Calculations on Al2PSb (space group Pmc21) with r2SCAN+D3(BJ) yield a volume of 24.3 Å³ per atom. With r2SCAN+rVV10, we obtain for Hf2TaS3Te3 (space group P3m1) a volume of 25.1 Å³ per atom. With PET-OMAD-S (machine-learned potential), we obtain for ordered Sn0.25Si0.25Ge0.5 (space group R3m) (pressurized to 0.5 GPa) a volume of 24.5 Å³ per atom. With r2SCAN, we obtain for A15 Cr3Ge (-1% equibiaxial strain in (001)) a volume of 11.6 Å³ per atom.